| compound | space group | system | functional | remark | result | experiment |
|---|---|---|---|---|---|---|
| tetragonal Ta2Co | I4/mcm, tetragonal | Ni-on-Co substitution (Ni_Co), 1 out of 8 | DFT-HSE06 | - | energy of substitution -0.56 eV | - |
| Zr7TaC4N4 | Pm | - | BEEF-vdW | - | average DOS within approximately ±0.4 eV of the Fermi level 0.323 states/eV per atom | - |
| monoclinic CaAg2GeS2Se2 | C2, monoclinic | - | PBEsol0 | - | computed bandgap 1.80 eV | - |
| tetragonal MnCu4ZnAl2 | P4/mmm, tetragonal | neutral vacancy on the Cu sublattice (V_Cu), supercell size: 32 atoms | DFT-r2SCAN | - | average DOS within approximately ±0.4 eV of the Fermi level 0.326 states/eV per atom; DOS spin polarization near E_F -18.45 %; net spin magnetisation per cell 14.64 Bohr magnetons; maximum site-projected spin moment 3.702 Bohr magnetons | - |
| cubic Ca6Mg2N | Fm-3m, cubic | - | PET-OMat-S (machine-learned potential) | - | mean atomic volume 30.6 Å^3/atom | - |
| monoclinic Cd2Zn4SSe5 | Cm, monoclinic | - | DFT-HSE06 | - | formation energy from the elements -0.82 eV/atom | - |
| Cu2HfSSe2 | P-1 | neutral S vacancy, 24-atom cell | DFT-HSE06 | - | computed largest gap near E_F 1.045 eV; computed HOMO-LUMO gap 1.045 eV | - |
| triclinic Mg4SnGe3N8 | P1, triclinic | - | DFT-PBEsol | - | orientationally averaged effective hole mass (harmonic average) 0.569 mₑ; E_mix (ref. MgGeN2 and MgSnN2, both Pna21) 9.921 meV atom⁻¹ | - |
| trigonal Mg3Y3CuZnGa | P3, trigonal | neutral vacancy on the Mg sublattice (V_Mg), 27-atom simulation cell, with respect to the elemental phases | DFT-r2SCAN | - | ΔE_f 1.76 eV | - |
| orthorhombic In4Al3As7 | Imm2, orthorhombic | neutral vacancy on the In sublattice (V_In) (site 1 of 2), supercell size: 28 atoms | DFT-r2SCAN | - | mean radial displacement of the defect's first coordination shell (positive outward) -0.275 Å; largest host-atom relaxation distance 0.453 Å | - |
| ZrTiMoCu | F-43m | Mg substituting for Ti, 1 in 8 | BEEF-vdW | doubtful: it includes the strain energy of another functional's geometry | energy of substitution 0.86 eV | - |
| MgAg2Cu | I-4m2 | (100) surface, 3.9 Å film | DFT-r2SCAN | - | computed bandgap 0.00 eV | - |
| rhombohedral Ca3Cu7Zn2 | R-3m, rhombohedral | - | DFT-PBEsol | - | elastic stiffness coefficient c33 143.8 GPa; elastic stiffness coefficient c44 33.50 GPa; Poisson's ratio ν_H in the Hill approximation 0.341; longitudinal wave velocity of the polycrystalline aggregate 4.503 km/s; polycrystalline transverse sound velocity 2.211 km/s; Debye temperature (elastic) 294.0 K | - |
| monoclinic Fe5Co2Ni | Pm, monoclinic | neutral Ni-on-Fe antisite defect (Ni_Fe) (next to 1 Co, 5 Fe and 2 Ni), 32-atom simulation cell, with respect to the elemental phases | DFT-HSE06 | doubtful: it includes the strain energy of another functional's geometry | ΔE_f -0.24 eV | - |
| rhombohedral BaPd2Ge(11-20) slab | R-3m, rhombohedral | 4.4 Å thick | DFT-PBEsol | - | work function φ 3.47 eV | - |
| A15 Ta3Au | - | Ag-on-Au substitution (Ag_Au), 1 out of 8 | DFT-HSE06 | - | average DOS within approximately ±0.4 eV of the Fermi level 0.891 states/eV per atom | - |
| monoclinic Ta5W2VC8 | Cm, monoclinic | neutral vacancy on the C sublattice (v_C) (next to 2 Ta, 2 V and 2 W), 48-atom simulation cell, with respect to the elemental phases | DFT-r2SCAN | - | ΔE_f 0.01 eV | - |
| monoclinic MnPtSe4 | C2/m, monoclinic | vanadium-on-Mn substitution, 1 out of 6 | DFT-r2SCAN | not the ground state; doubtful: the moment doesn't fit the electron count, so bands are partly filled on this k-mesh | computed HOMO-LUMO gap 0.000 eV | - |
| chalcopyrite AgGaS2 | I-42d | Ru substituting for Ga, 1 in 10 | DFT-HSE06 | - | computed largest gap near E_F 0.959 eV; computed HOMO-LUMO gap 0.959 eV; net spin magnetisation per cell 1 Bohr magnetons; maximum site-projected spin moment 0.636 Bohr magnetons | undoped AgGaS2 (chalcopyrite, I-42d): band gap 2.68 eV |
| tetragonal Mg5Cu4Zn(101) slab | P4/mmm, tetragonal | 9.2 Å thick | DFT-r2SCAN | - | nearest-neighbor distance averaged over all atoms 2.671 Å; film thickness measured between the outermost atomic centers 8.737 Å; shortest nearest-neighbor distance 2.541 Å | - |
| Ag2O3 | Fdd2 | In substituting for Ag, 1 in 12 | PET-OMat-S (machine-learned potential) | - | energy of substitution -3.44 eV | - |
| orthorhombic Sr3Cu2O5 | Immm, orthorhombic | F-on-O substitution (F_O) (site 2 of 3), 1 out of 25 | DFT-r2SCAN | - | lattice parameter a 3.476 Å; unit-cell parameter b 3.907 Å; lattice parameter c 20.65 Å; volumetric strain based on volume per atom 0.551 % | - |
| TiCuAl6 | P4/mmm | neutral Al vacancy (next to 8 Al and 4 Cu), 32-atom cell | DFT-r2SCAN | - | average DOS within approximately ±0.4 eV of the Fermi level 0.467 states/eV per atom | - |
| tetragonal Pd3Se4 | I4_1/amd, tetragonal | Cl-on-Se substitution (Cl_Se), 1 out of 16 | DFT-PBEsol | - | average DOS within approximately ±0.4 eV of the Fermi level 0.528 states/eV per atom | - |